Calculated properties

[r2SCAN+rVV10] orthorhombic La2AgInTe5 [Cmc21]: mean Bader basin volume (Ag) = 21.6 Å³, mean Bader basin volume (La) = 23.6 Å³, mean Bader basin volume (In) = 20.9 Å³, mean Bader basin volume (Te) = 38.0 Å³
[DFT (r2SCAN)] orthorhombic BaVSeS2 [Amm2]: electrons per atom (filled shells, Ba 5p) = 6.0, band centre from the Fermi level (filled shells, Ba 5p) = -13.09 eV, electrons per atom (filled shells, V 3d) = 3.7, band centre from the Fermi level (filled shells, V 3d) = -2.39 eV, electrons per atom (filled shells, Se 4p) = 4.8, band centre from the Fermi level (filled shells, Se 4p) = -2.48 eV
[DFT (r2SCAN)] La5Au4In [P4/mmm]: electrons per atom (filled shells, La 5d) = 2.2, band centre from the Fermi level (filled shells, La 5d) = -2.28 eV, electrons per atom (filled shells, La 4f) = 0.2, band centre from the Fermi level (filled shells, La 4f) = -1.88 eV, electrons per atom (filled shells, Au 5d) = 9.6, band centre from the Fermi level (filled shells, Au 5d) = -4.86 eV
[r2SCAN+rVV10] monoclinic PbSn2GeBr8 [P2/m]: field gradient Vzz (Pb) = -6.50 ×10²¹ V/m², field gradient's asymmetry (Pb) = 0.50, field gradient Vzz (Sn) = -1.45 ×10²¹ V/m², field gradient's asymmetry (Sn) = 0.34, field gradient Vzz (Ge) = -0.75 ×10²¹ V/m², field gradient's asymmetry (Ge) = 0.68
[r2SCAN+rVV10] monoclinic Tl2Sn3Se6 [C2/m]: volume = 28.4 Å³ per atom
[r2SCAN shifted to the HSE06 gap] cubic KSbF6: refractive index at long wavelengths = 1.39, electronic permittivity = 1.94, refractive index at 589 nm = 1.40, Abbe number = 93, onset of direct absorption at 1 per μm = 8.19 eV, calculated onset above band gap = 0.40 eV
[r2SCAN+rVV10] triclinic C11H9F3RuS [P-1]: distance to the next valence band = 0.00 eV
[DFT (r2SCAN)] monoclinic Pd5Te [C2/m]: permittivity at 633 nm (ε1) = -6.6, permittivity at 633 nm (ε2) = 19